DFT results

- triclinic NbS2F2 (P-1, #2), nanosheet, 2L: r²SCAN+D3(BJ)-ATM+SOC electron affinity 3.81 eV
- tetragonal K2CdGeSe4(001) surface (I-42m, #121), 10.2 Å thick: HSE06 computed smallest direct gap 0.576 eV
- HgTlCl, (100) slab, ≈9-Å-thick layer with the outermost Cl substituted by F, indices in the ordered crystal's lattice basis: LDA electron affinity 3.83 eV
- trigonal Ca2PbI6 (P-31m, #162), nanosheet, 3L: r²SCAN ionization potential 6.67 eV
- tetragonal PtCu3 (I4/mmm, #139), Li atom occupying a Cu lattice site (site 2 of 2), sublattice concentration 1/24: PBEsol substitution energy -0.49 eV
- triclinic Ag2VAsO6 (P-1, #2), Ti atom occupying a vanadium lattice site, sublattice concentration 1/4: r²SCAN+D3(BJ) computed widest gap near the Fermi level 1.606 eV, computed gap between filled and empty levels 0.000 eV
- tetragonal CeSbTe (P4/nmm, #129): WC density of states within about 0.2 eV of the Fermi level 3.351 states/eV per atom, spin polarisation near the Fermi level 85.95 %, largest spin moment on one atom 0.612 μB
- In2Ga7BN10 (P1): r²SCAN density 6.277 g/cm³, mean distance to the nearest neighbour 1.873 Å, lattice constant a 5.506 Å, lattice constant b 6.371 Å, lattice constant c 7.175 Å, mean distance from Ga to its 4 nearest neighbours 1.959 Å
- monoclinic In5AlAs3Sb3 (Pm, #6), neutral In vacancy (site 1 of 5), 24 atoms per supercell, pure elements as reference: r²SCAN (remark: doubtful) formation energy 2.92 eV
- AgInBi (F-43m), (110) surface, 7.2 Å film: LDA work function 4.61 eV
- monoclinic MgRuGa2 (P21/c, #14): BEEF-vdW density of states within about 0.4 eV of the Fermi level 0.417 states/eV per atom
- MoReS3Te (Pm), Bi substituting for Mo (3-fold site), 1 in 4: r²SCAN density of states within about 0.4 eV of the Fermi level 0.374 states/eV per atom